Simulation summary

Sc₂InAuO₆ in P1̄ | DFT-PBEsol (remark: doubtful: two programs disagree under PBEsol) | me*: 2.31 m_e
TaMoRu3Ag3 in P-6m2, on the lattice of TaMoRu3Pt3 | DFT-r2SCAN | DOS near EF (about ±0.2 eV): 0.762 states/eV per atom